monoclinic Au6AgIn2Sb (Cm), Sn on the In site (SnIn) (10-fold site), 1 in 6 by DFT (PBEsol) -> substitution energy 0.2 eV
hexagonal NbSe2 (P63/mmc), Pd on the Nb site (PdNb) (site 2 of 2), 1 in 16 by PET-OMAD-S (machine-learned potential) (remark: doubtful: it includes the strain energy of another functional's geometry) -> substitution energy 2.4 eV